DFT results

bixbyite diindium trioxide, Pt dopant on an In site, S6-symmetry In site, charge +2, N↑ − N↓ = 1, free carriers not scattering phonons, 1e20 cm⁻³ defects / r2SCAN + T-matrix and Boltzmann transport (remark: this method missed its lab check on dopants that give free carriers; the defect's scattering is probably a little low; leaves out scattering by the defect's spin or reorientation; sensitive to a small gap between the defect's levels) / lattice thermal conductivity at 300 K (free paths limited by boundaries to 20 nm): 3.54 W/(m K) / lattice thermal conductivity at 300 K (free paths limited by boundaries to 100 nm): 5.86 W/(m K) / lattice thermal conductivity at 300 K (free paths limited by boundaries to 1000 nm): 9.83 W/(m K)
corundum-type gallium sesquioxide, F in an interstitial position, q = -1, w/o free-carrier scattering, directional avg. / PBEsol (partly with r2SCAN force constants) + T-matrix and Boltzmann transport (remark: the same calculation in r2SCAN missed its lab check on dopants that give free carriers; the defect's scattering is probably a little low) / lattice thermal conductivity at 300 K (1e17 defects/cm³): 15.3 W/(m K) / lattice thermal conductivity at 300 K (1e18 defects/cm³): 15.2 W/(m K) / lattice thermal conductivity at 300 K (1e19 defects/cm³): 15.1 W/(m K) / lattice thermal conductivity at 300 K (1e20 defects/cm³): 14.2 W/(m K) / lattice thermal conductivity at 300 K (1e21 defects/cm³): 10.2 W/(m K)
beta-carborundum, Y dopant on a Si site, uncharged, spin moment 1 μ_B per defect, 1e20 defects per cm³ / r2SCAN + T-matrix and Boltzmann transport (remark: this method missed its lab check; leaves out scattering by the defect's spin or reorientation; may not be converged in the phonon mesh) / lattice thermal conductivity at 300 K (with only the defect's mass change): 240 W/(m K) / lattice thermal conductivity at 300 K (with only the defect's force-constant change): 219 W/(m K)
ZnInGaO4 [R3m], K on In's site, ordered model, charge -2, no free-carrier scattering, 1e20 defects/cm³, averaged over directions / PBEsol (partly with r2SCAN force constants) + T-matrix and Boltzmann transport (remark: the same calculation in r2SCAN missed its lab check on dopants that give free carriers; the real, disordered material conducts heat much less well) / lattice thermal conductivity at 300 K (with only the defect's mass change): 21.5 W/(m K)
zinc-blende InAs [F-43m], V on In's site, neutral, 2 unpaired electrons, 1e20 defects/cm³ / HSE06 (partly with r2SCAN force constants) + T-matrix and Boltzmann transport (remark: the same calculation in r2SCAN missed its lab check; leaves out scattering by the defect's spin or reorientation) / lattice thermal conductivity at 300 K (with only the defect's mass change): 23.5 W/(m K) / lattice thermal conductivity at 300 K (with only the defect's force-constant change): 22.6 W/(m K)